Simulation summary

Crystal  Symmetry  Case  Functional  Remark  Result
Pb3HgTe4  Pm  -  PBEsol  -  hole effective mass (harmonic mean over directions) 0.250 m_0
Ni2AuCu3  P4/mmm  -  r2SCAN  -  volume 12.1 Å³/atom
RbK2Cu3AsP  R3m  -  LDA  -  aggregate shear-wave velocity VS 1.972 km s⁻¹; Debye temperature from elastic wave velocities 232.7 K
SnB2TiO6  R-3  -0.8% equibiaxial strain in (11-20)  r2SCAN  -  theoretical lowest direct bandgap 2.188 eV
AgCdInSe3  Cm  -  TASK  -  theoretical energy band gap 0.82 eV
ordered HfSe1.5Te0.5  Cm  2 GPa  rVV10  without LO-TO splitting  highest Γ-point phonon frequency 206 1/cm
PbSc2RuO6  R3  -  optB88-vdW  doubtful: it includes the strain energy of another functional's geometry  heat of formation -2.47 eV/atom
CsBaSrO6I  R3  -  optB86b-vdW  -  theoretical energy band gap 2.41 eV